Simulation summary

| compound | space group | method | remark | mixing energy relative to Ba3La4O9 and Sr3La4O9 in the R3 structure [meV per atom] |
|---|---|---|---|---|
| Ba2SrLa4O9 | R3 | HSE | doubtful: it includes the strain energy of another functional's geometry | -0.923 |